Computed values

Nb₅W₄ (space group I4/mmm); MACE-MPA-0 (machine-learned potential); second-order elastic constant C44 46.04 GPa; Voigt-Reuss-Hill Poisson ratio ν_VRH 0.371; polycrystalline longitudinal elastic wave velocity vl 5.205 km/s; shear sound speed (polycrystalline) 2.358 km/s; Debye temperature from elastic constants 306.8 K
Sc₄ZrAu (space group P4/mmm); PET-OMat-S (machine-learned potential); second-order elastic constant C44 40.54 GPa; Voigt-Reuss-Hill Poisson ratio ν_VRH 0.324; polycrystalline longitudinal elastic wave velocity vl 4.260 km/s; shear sound speed (polycrystalline) 2.175 km/s; Debye temperature from elastic constants 255.4 K
K₅HBr₄ (space group R-3m); PET-MAD-S 1.6 (machine-learned potential); second-order elastic constant C44 12.54 GPa; Voigt-Reuss-Hill Poisson ratio ν_VRH 0.246; polycrystalline longitudinal elastic wave velocity vl 3.175 km/s; shear sound speed (polycrystalline) 1.842 km/s; Debye temperature from elastic constants 188.6 K
TiSi (space group P4/mmm); PET-OMAD-S (machine-learned potential) (remark: doubtful: the cell is unstable against strain in DFT); second-order elastic constant C44 102.5 GPa; Voigt-Reuss-Hill Poisson ratio ν_VRH 0.377; polycrystalline longitudinal elastic wave velocity vl 6.756 km/s; shear sound speed (polycrystalline) 3.005 km/s; Debye temperature from elastic constants 419.0 K
BAl₃PSb₃ (space group R3m); PET-OMAD-S (machine-learned potential); second-order elastic constant C44 25.16 GPa; Voigt-Reuss-Hill Poisson ratio ν_VRH 0.371; Vickers hardness (empirical model) 2.486 GPa; polycrystalline longitudinal elastic wave velocity vl 4.400 km/s; shear sound speed (polycrystalline) 1.995 km/s; Debye temperature from elastic constants 230.6 K
Ba₆NiMn (space group P-31c); PET-OMat-S (machine-learned potential) (remark: not the ground state); second-order elastic constant C44 8.47 GPa; Voigt-Reuss-Hill Poisson ratio ν_VRH 0.197; polycrystalline longitudinal elastic wave velocity vl 2.424 km/s; shear sound speed (polycrystalline) 1.489 km/s; Debye temperature from elastic constants 132.8 K
Sn₂Cd₂S₃Se (space group P4/mmm); MACE-MPA-0 (machine-learned potential); second-order elastic constant C44 16.35 GPa; Voigt-Reuss-Hill Poisson ratio ν_VRH 0.326; polycrystalline longitudinal elastic wave velocity vl 3.793 km/s; shear sound speed (polycrystalline) 1.926 km/s; Debye temperature from elastic constants 223.9 K
Au₃Cu₂ (space group R-3m); SevenNet-l3i5 (machine-learned potential); second-order elastic constant C44 17.52 GPa; Voigt-Reuss-Hill Poisson ratio ν_VRH 0.433; polycrystalline longitudinal elastic wave velocity vl 3.246 km/s; shear sound speed (polycrystalline) 1.118 km/s; Debye temperature from elastic constants 150.5 K
PdCo₇Ge₄ (space group P-3m1); MACE-MPA-0 (machine-learned potential); second-order elastic constant C44 48.87 GPa; Voigt-Reuss-Hill Poisson ratio ν_VRH 0.377; polycrystalline longitudinal elastic wave velocity vl 5.026 km/s; shear sound speed (polycrystalline) 2.237 km/s; Debye temperature from elastic constants 327.2 K
Rh2Al2Sn (space group P-3m1); PET-OMAD-S (machine-learned potential); second-order elastic constant C44 46.18 GPa; Voigt-Reuss-Hill Poisson ratio ν_VRH 0.329; polycrystalline longitudinal elastic wave velocity vl 5.404 km/s; shear sound speed (polycrystalline) 2.726 km/s; Debye temperature from elastic constants 357.0 K
La₂Ni₃MnSi₄ (space group P-4m2), on the lattice of La2Ni3MnGe4; PET-OMat-S (machine-learned potential); second-order elastic constant C44 67.43 GPa; Voigt-Reuss-Hill Poisson ratio ν_VRH 0.253; polycrystalline longitudinal elastic wave velocity vl 4.928 km/s; shear sound speed (polycrystalline) 2.832 km/s; Debye temperature from elastic constants 359.1 K
Au₅Cu₃ (space group I4mm); PET-MAD-S 1.6 (machine-learned potential); second-order elastic constant C44 41.55 GPa; Voigt-Reuss-Hill Poisson ratio ν_VRH 0.384; polycrystalline longitudinal elastic wave velocity vl 3.314 km/s; shear sound speed (polycrystalline) 1.438 km/s; Debye temperature from elastic constants 193.9 K
HfMo₃C₂N₂ (space group R-3m); PET-OMat-S (machine-learned potential); second-order elastic constant C44 108.8 GPa; Voigt-Reuss-Hill Poisson ratio ν_VRH 0.383; polycrystalline longitudinal elastic wave velocity vl 6.337 km/s; shear sound speed (polycrystalline) 2.757 km/s; Debye temperature from elastic constants 419.9 K
IrTi₄Al₅ (space group P4/mmm); PET-MAD-S 1.6 (machine-learned potential); second-order elastic constant C44 106.4 GPa; Voigt-Reuss-Hill Poisson ratio ν_VRH 0.248; polycrystalline longitudinal elastic wave velocity vl 6.396 km/s; shear sound speed (polycrystalline) 3.702 km/s; Debye temperature from elastic constants 488.6 K
NiMn₂TiO₆ (space group R3); PET-OMat-S (machine-learned potential); second-order elastic constant C44 70.93 GPa; Voigt-Reuss-Hill Poisson ratio ν_VRH 0.298; polycrystalline longitudinal elastic wave velocity vl 7.340 km/s; shear sound speed (polycrystalline) 3.939 km/s; Debye temperature from elastic constants 596.9 K
Cd₅SSe₄ (space group I4/m); PET-OMat-S (machine-learned potential); second-order elastic constant C44 28.35 GPa; Voigt-Reuss-Hill Poisson ratio ν_VRH 0.286; polycrystalline longitudinal elastic wave velocity vl 3.941 km/s; shear sound speed (polycrystalline) 2.156 km/s; Debye temperature from elastic constants 251.0 K
BaMn₂PBi (space group I4mm); MACE-MPA-0 (machine-learned potential) (remark: not the ground state); second-order elastic constant C44 46.75 GPa; Voigt-Reuss-Hill Poisson ratio ν_VRH 0.261; polycrystalline longitudinal elastic wave velocity vl 3.623 km/s; shear sound speed (polycrystalline) 2.061 km/s; Debye temperature from elastic constants 241.1 K
Al₂S₃ (space group I4₁md); MACE-MPA-0 (machine-learned potential); second-order elastic constant C44 19.60 GPa; Voigt-Reuss-Hill Poisson ratio ν_VRH 0.266; polycrystalline longitudinal elastic wave velocity vl 5.223 km/s; shear sound speed (polycrystalline) 2.950 km/s; Debye temperature from elastic constants 336.9 K
LuInO3 (space group R3c); MACE-MPA-0 (machine-learned potential); second-order elastic constant C44 69.36 GPa; Voigt-Reuss-Hill Poisson ratio ν_VRH 0.313; polycrystalline longitudinal elastic wave velocity vl 5.499 km/s; shear sound speed (polycrystalline) 2.869 km/s; Debye temperature from elastic constants 401.8 K
Co₃Rh₅ (space group P4/mmm); MACE-MPA-0 (machine-learned potential); second-order elastic constant C44 156.7 GPa; Voigt-Reuss-Hill Poisson ratio ν_VRH 0.280; polycrystalline longitudinal elastic wave velocity vl 6.033 km/s; shear sound speed (polycrystalline) 3.336 km/s; Debye temperature from elastic constants 468.0 K
Sc5Ni4Ga (space group P4/mmm); PET-OMat-S (machine-learned potential); second-order elastic constant C44 50.41 GPa; Voigt-Reuss-Hill Poisson ratio ν_VRH 0.311; polycrystalline longitudinal elastic wave velocity vl 5.405 km/s; shear sound speed (polycrystalline) 2.833 km/s; Debye temperature from elastic constants 370.6 K
MoRu₃Co₂ (space group P-6m2); MACE-MPA-0 (machine-learned potential); second-order elastic constant C44 98.24 GPa; Voigt-Reuss-Hill Poisson ratio ν_VRH 0.316; polycrystalline longitudinal elastic wave velocity vl 6.222 km/s; shear sound speed (polycrystalline) 3.228 km/s; Debye temperature from elastic constants 454.9 K
Cs₂PdH₆ (space group Fm-3m); r2SCAN meta-GGA; second-order elastic constant C44 5.47 GPa; Voigt-Reuss-Hill Poisson ratio ν_VRH 0.321; polycrystalline longitudinal elastic wave velocity vl 2.431 km/s; shear sound speed (polycrystalline) 1.248 km/s; Debye temperature from elastic constants 152.7 K
Ir₃Au₂ (space group R-3m); PET-OMat-S (machine-learned potential); second-order elastic constant C44 57.46 GPa; Voigt-Reuss-Hill Poisson ratio ν_VRH 0.353; polycrystalline longitudinal elastic wave velocity vl 4.026 km/s; shear sound speed (polycrystalline) 1.919 km/s; Debye temperature from elastic constants 256.2 K
BAl₂N₂As (space group P3m1); SevenNet-0 (machine-learned potential); second-order elastic constant C44 44.63 GPa; Voigt-Reuss-Hill Poisson ratio ν_VRH 0.336; polycrystalline longitudinal elastic wave velocity vl 7.804 km/s; shear sound speed (polycrystalline) 3.883 km/s; Debye temperature from elastic constants 567.2 K
Zr₂InC MAX phase (space group P6₃/mmc); MACE-MPA-0 (machine-learned potential); second-order elastic constant C44 70.53 GPa; Voigt-Reuss-Hill Poisson ratio ν_VRH 0.261; polycrystalline longitudinal elastic wave velocity vl 5.630 km/s; shear sound speed (polycrystalline) 3.203 km/s; Debye temperature from elastic constants 401.8 K
CoNi₂Cu₂ (space group P-3m1); EAM (force field); second-order elastic constant C44 49.83 GPa; Voigt-Reuss-Hill Poisson ratio ν_VRH 0.308; polycrystalline longitudinal elastic wave velocity vl 5.146 km/s; shear sound speed (polycrystalline) 2.711 km/s; Debye temperature from elastic constants 401.1 K
Ga₃Al₃P₄As₂ (space group P3m1); PET-OMAD-S (machine-learned potential); second-order elastic constant C44 36.04 GPa; Voigt-Reuss-Hill Poisson ratio ν_VRH 0.269; Vickers hardness (empirical model) 6.206 GPa; polycrystalline longitudinal elastic wave velocity vl 5.929 km/s; shear sound speed (polycrystalline) 3.334 km/s; Debye temperature from elastic constants 399.7 K
Sc₃CoCd (space group P6₃/mmc); MACE-MPA-0 (machine-learned potential); second-order elastic constant C44 26.60 GPa; Voigt-Reuss-Hill Poisson ratio ν_VRH 0.283; polycrystalline longitudinal elastic wave velocity vl 4.009 km/s; shear sound speed (polycrystalline) 2.205 km/s; Debye temperature from elastic constants 264.8 K
ZrSn3SSe7 (space group P3m1); SevenNet-l3i5+D3(BJ) (machine-learned potential); second-order elastic constant C44 8.78 GPa; Voigt-Reuss-Hill Poisson ratio ν_VRH 0.274
PtZn₂Al (space group P6₃/mmc); PET-OMat-S (machine-learned potential); second-order elastic constant C44 33.66 GPa; Voigt-Reuss-Hill Poisson ratio ν_VRH 0.327; polycrystalline longitudinal elastic wave velocity vl 4.417 km/s; shear sound speed (polycrystalline) 2.238 km/s; Debye temperature from elastic constants 297.0 K
Cs₂HfClBr₅ (space group I4mm); PET-MAD-S 1.6 (machine-learned potential); second-order elastic constant C44 7.96 GPa; Voigt-Reuss-Hill Poisson ratio ν_VRH 0.273; polycrystalline longitudinal elastic wave velocity vl 2.081 km/s; shear sound speed (polycrystalline) 1.162 km/s; Debye temperature from elastic constants 117.2 K